DFT results

Formula; Case; Functional; Remark; log k (base 10, k in s⁻¹) for the surface reaction from the adsorbed state at 250 °C
amorphous HfO2 with 6.7×10¹⁴ OH/cm²; "reaction [C2F3O2]* + Hf(NMe2)4 → NMe2* + [C2F3O2]Hf(NMe2)3* (Hf(NMe2)4 = tetrakis(dimethylamido)hafnium) at a full inhibitor layer of CF3COOH (bound by CF3COOH + OH* → C2O2F3* + H2O; 4.2 per nm²), less one molecule per cell,, 1.19 nm² cell, gas at 10 Pa"; transition-state theory on rev-vdW-DF2//r²SCAN+rVV10; "not checked against measurements; from a constrained structure, not a true saddle; one patch of a glass that a learned potential made; the constraint may raise the top; with estimated vibrations"; 1.1
pristine W(110); "reaction Hf(OtBu)4 → Hf(OtBu)3* + OtBu* (Hf(OtBu)4 = tetrakis(tert-butoxo)hafnium) at a full inhibitor layer of acetylacetone (enol) (bound by Hacac → C5H7O2* + ½ H2; 2.7 per nm²), 1.48 nm² cell, gas at 10 Pa"; transition-state theory on rev-vdW-DF2//r²SCAN+rVV10; "not checked against measurements; from a constrained structure, not a true saddle; the inhibitors move aside, over an unknown barrier; with estimated vibrations"; -36.5
amorphous SiO2 with 4.1×10¹⁴ OH/cm²; "reaction O-H* + Ru(PhEt)(Et-chd) → O-Ru(PhEt)(Et-chd·H)* (Ru(PhEt)(Et-chd) = (1-ethyl-1,4-cyclohexadiene)(ethylbenzene)ruthenium) at a full inhibitor layer of butylphosphonic acid (bound by BuPO3H2 + OH* → PC4H10O3* + H2O; 3.4 per nm²), less one molecule per cell,, 1.45 nm² cell, gas at 10 Pa"; transition-state theory on rev-vdW-DF2//r²SCAN+rVV10; "not checked against measurements; a spectator ligand has slipped on or left its metal; an unconfirmed saddle; one patch of a glass that a learned potential made; the slab has a lower form; with estimated vibrations"; -5.5
amorphous Al2O3 with 7.2×10¹⁴ OH/cm²; reaction O-H* + Si2H6 → O-SiH2(SiH3)* + H2, 1.11 nm² cell, gas at 10 Pa; transition-state theory on optB88-vdW//r²SCAN+rVV10; "r2SCAN+rVV10 missed its lab check on sticking probabilities; includes a surface proton's move; one patch of a glass that a learned potential made; the slab has a lower form; with estimated vibrations"; 2.2
Cu2O(100) with 5.6 bridging OH per nm² (a model of copper's native oxide); "reaction O-H* + Ru(tmm)(CO)3 → O-Ru(CO)3(tmm·H)* (Ru(tmm)(CO)3 = tricarbonyl(trimethylenemethane)ruthenium) at a full inhibitor layer of acetylacetone (enol) (bound by Hacac + OH* → C5H7O2* + H2O; 2.8 per nm²), 1.43 nm² cell, gas at 10 Pa"; transition-state theory on optB88-vdW//r²SCAN+rVV10; "not checked against measurements; a higher saddle may lie on the way; from a constrained structure, not a true saddle; the true top may be higher; with estimated vibrations"; -14.9
(0001) surface of β-Si3N4 with 6.0 OH and 6.0 NH groups per square nanometre; reaction Ru(cymene)(chd) → Ru(cymene)* + chd (Ru(cymene)(chd) = (1,3-cyclohexadiene)(p-cymene)ruthenium), 1.50 nm² cell, gas at 10 Pa; transition-state theory on ωB97M-V//r²SCAN+rVV10; "r2SCAN+rVV10 missed its lab check on sticking probabilities; a lower path may exist; from a constrained structure, not a true saddle; the slab has a lower form; with estimated vibrations"; -19.6
amorphous TiO2 with 4.1×10¹⁴ OH/cm²; "reaction [C5H5N]H* + Ru(EtCp)2 → [C5H5N]Ru(EtCp)* + EtCpH (Ru(EtCp)2 = bis(ethylcyclopentadienyl)ruthenium) at a full inhibitor layer of pyridine (bound by pyridine + H* → C5H6N*; 1.4 per nm²), 1.46 nm² cell, gas at 10 Pa"; transition-state theory on optB88-vdW//r²SCAN+rVV10; "not checked against measurements; one patch of a glass that a learned potential made; the reference layer relaxed to a lower form; with estimated vibrations"; -11.4
pristine Ru(0001); "reaction Si(nBu)(OH)3 → C4H11O3Si* + H* (by C-H scission; Si(nBu)(OH)3 = butyltrihydroxysilane), 1.01 nm² cell, gas at 10 Pa"; transition-state theory on optB88-vdW//r²SCAN+rVV10; "r2SCAN+rVV10 missed its lab check on sticking probabilities; crowded by its periodic images; with estimated vibrations"; 7.4
pristine Cu(111); reaction Si(nPr)(OMe)3 → Si(nPr)(OMe)2* + OMe* (Si(nPr)(OMe)3 = trimethoxy(propyl)silane), 1.48 nm² cell, gas at 10 Pa; transition-state theory on rev-vdW-DF2//r²SCAN+rVV10; this method missed its lab check on sticking probabilities; 1.0
TiN (100), bare; "reaction Ru(C6H6)(chd) → Ru(chd)* + C6H6* (Ru(C6H6)(chd) = (benzene)(1,3-cyclohexadiene)ruthenium) at a full inhibitor layer of butanethiol (bound by BuSH → C4H9S* + ½ H2; 5.6 per nm²), less one molecule per cell,, 1.78 nm² cell, gas at 10 Pa"; transition-state theory on rev-vdW-DF2//r²SCAN+rVV10; "not checked against measurements; from a constrained structure, not a true saddle; its electronic state is in doubt; the inhibitors move aside, over an unknown barrier; the reference layer relaxed to a lower form; with estimated vibrations"; -30.2